LAK on r2SCAN geometries gives an O atom (bonded to 1 Ga and 2 Zn at 1.81 to 2.02 Å) in gallium zinc oxide (amorphous, 1 Ga per 1 Zn) (defect-free quenched configuration #3) (remark: such values missed their lab check; a learned potential made the glass) an electric quadrupole coupling constant C_Q of the O-17 nucleus of 3.10 MHz.

r²SCAN gives an O atom (bonded to 1 In and 3 Ga; to 1 In and 2 Ga without the defect; 2.99 Å from the defect) at an O vacancy holding two H (charge 0; as two H on metals; the missing O was bonded to 2 In and 1 Ga; nearest metals Ga at 1.7 Å, In at 2.2 Å, In at 2.2 Å, In at 3.6 Å and Ga at 3.7 Å) in indium gallium oxide (amorphous, 1 In per 1 Ga) (remark: such values missed their lab check; a learned potential made the glass) an electric quadrupole coupling constant C_Q of the O-17 nucleus of -2.65 MHz and a quadrupolar asymmetry of 0.63.

r2SCAN with semicore states predicts that an O atom (bonded to 4 In at 2.16 to 2.43 Å) in indium zinc oxide (amorphous, 2 In per 1 Zn) (defect-free quenched configuration #3) (remark: such values missed their lab check; a learned potential made the glass) has an electric quadrupole coupling constant C_Q of the O-17 nucleus of 1.84 MHz.

r2SCAN with semicore states gives an O atom (bonded to 3 In and 1 Zn at 1.97 to 2.31 Å) in In-Ga-Zn oxide (amorphous, 4:1:1 metal atomic ratio) (defect-free quenched configuration #5) (remark: such values missed their lab check; a learned potential made the glass) an electric quadrupole coupling constant C_Q of the O-17 nucleus of -0.91 MHz.

r2SCAN with semicore states predicts that an O atom (bonded to 1 In, 1 Ga and 2 Zn at 1.86 to 2.46 Å) in amorphous In-Ga-Zn oxide (In:Ga:Zn = 3:2:1) (defect-free, quenched sample 4) (remark: such values missed their lab check; a learned potential made the glass) has an electric quadrupole coupling constant C_Q of the O-17 nucleus of 3.91 MHz.

LAK on r2SCAN geometries predicts that an O atom (bonded to 2 Ga and 1 Zn at 1.85 to 1.92 Å) in In-Ga-Zn oxide (amorphous, 1:4:1 metal atomic ratio) (defect-free quenched configuration #4) (remark: such values missed their lab check; a learned potential made the glass) has an electric quadrupole coupling constant C_Q of the O-17 nucleus of 4.68 MHz.

HSE06 on r2SCAN geometries predicts that an O atom (bonded to 1 Ga and 3 Zn; 1.97 Å from the defect) at an O vacancy (charge +2; the missing O was bonded to 1 Ga and 3 Zn; nearest metals Ga at 2.1 Å, Zn at 2.3 Å, Zn at 2.4 Å, Zn at 2.5 Å and Zn at 3.2 Å) in gallium zinc oxide (amorphous, 1 Ga per 2 Zn) (remark: such values missed their lab check; a learned potential made the glass) has an electric quadrupole coupling constant C_Q of the O-17 nucleus of -4.20 MHz.

r2SCAN with semicore states gives an O atom (bonded to 1 In, 1 Ga and 2 Zn at 1.93 to 2.07 Å) in amorphous In-Ga-Zn oxide (In:Ga:Zn = 1:2:1) (defect-free, quenched sample 8) (remark: such values missed their lab check; a learned potential made the glass) an electric quadrupole coupling constant C_Q of the O-17 nucleus of 2.81 MHz.

LAK on r2SCAN geometries gives an O atom (bonded to 2 In and 2 Zn; 2.41 Å from the defect) at an O vacancy (charge +2; the missing O was bonded to 2 In and 2 Zn; nearest metals Zn at 2.4 Å, In at 2.5 Å, Zn at 2.7 Å, In at 2.8 Å and Zn at 2.9 Å) in indium zinc oxide (amorphous, 1 In per 1 Zn) (remark: such values missed their lab check; a learned potential made the glass) an electric quadrupole coupling constant C_Q of the O-17 nucleus of 2.88 MHz.

LAK on r2SCAN geometries gives an O atom (bonded to 1 In and 3 Zn; 2.74 Å from the defect) at interstitial H (charge -1; as H on metal; nearest metals Zn at 1.6 Å, Zn at 1.9 Å, In at 2.2 Å, Zn at 3.0 Å and In at 3.4 Å) in indium zinc oxide (amorphous, 1 In per 2 Zn) (remark: such values missed their lab check; a learned potential made the glass; usually not the lowest form at this charge) an electric quadrupole coupling constant C_Q of the O-17 nucleus of 3.14 MHz.

HSE06 on r2SCAN geometries gives an O atom (bonded to 2 In and 1 Ga; to 3 In and 1 Ga without the defect; 3.21 Å from the defect) at an O vacancy (charge +2; the missing O was bonded to 2 In and 1 Ga; nearest metals Ga at 1.9 Å, In at 2.5 Å, In at 2.8 Å, In at 3.2 Å and In at 3.6 Å) in indium gallium oxide (amorphous, 2 In per 1 Ga) (remark: such values missed their lab check; a learned potential made the glass; includes a lasting rearrangement of the glass) an electric quadrupole coupling constant C_Q of the O-17 nucleus of 4.65 MHz.

r2SCAN with semicore states gives an O atom (bonded to 3 Ga at 1.82 to 2.01 Å) in gallium zinc oxide (amorphous, 5 Ga per 1 Zn) (defect-free quenched configuration #3) (remark: such values missed their lab check; a learned potential made the glass) an electric quadrupole coupling constant C_Q of the O-17 nucleus of 6.85 MHz.

r²SCAN gives an O atom (bonded to 2 In, 1 Ga and 1 Zn; 2.73 Å from the defect) at an O vacancy (charge +2; the missing O was bonded to 1 In and 2 Ga; nearest metals Ga at 2.2 Å, In at 2.2 Å, Ga at 2.8 Å, Zn at 3.0 Å and In at 3.1 Å) in In-Ga-Zn oxide (amorphous, 2:3:1 metal atomic ratio) (remark: such values missed their lab check; a learned potential made the glass) an electric quadrupole coupling constant C_Q of the O-17 nucleus of 2.24 MHz and a quadrupolar asymmetry of 0.62.

HSE06 on r2SCAN geometries predicts that an O atom (bonded to 2 In and 1 Zn; 1.97 Å from the defect) at an O vacancy (charge +2; the missing O was bonded to 3 In and 1 Ga; nearest metals In at 2.0 Å, In at 2.2 Å, Ga at 2.4 Å, In at 2.8 Å and Zn at 3.6 Å) in low-density non-crystalline InGaZnO4 (mass density 4.75 g/cm³) (remark: such values missed their lab check; a learned potential made the glass; includes a lasting rearrangement of the glass) has an electric quadrupole coupling constant C_Q of the O-17 nucleus of 4.91 MHz.

LAK on r2SCAN geometries gives an O atom (bonded to 3 Ga and 1 Zn at 1.89 to 2.41 Å) in amorphous Ga-Zn oxide (Ga:Zn = 2:1) (defect-free, quenched sample 7) (remark: such values missed their lab check; a learned potential made the glass) an electric quadrupole coupling constant C_Q of the O-17 nucleus of 3.28 MHz.

r²SCAN predicts that an O atom (bonded to 3 Ga; 3.19 Å from the defect) at an O vacancy with one H 2.3 Å away (charge -1; as H on metal; the missing O was bonded to 3 Ga; the metals nearest to the vacant site are Ga at 1.0 Å, Ga at 1.7 Å, Ga at 3.0 Å, Ga at 3.5 Å and Ga at 3.6 Å) in am-Ga2O3 (remark: such values missed their lab check; a learned potential made the glass; metals trap two of the electrons; includes a lasting rearrangement of the glass) has an electric quadrupole coupling constant C_Q of the O-17 nucleus of 6.00 MHz and a quadrupolar asymmetry of 0.17.